Compound & Symmetry & Functional & Mean atomic volume [A^3/atom] \\
\hline
ZrCdO$_3$ & R32 & PBE & 13.7 \\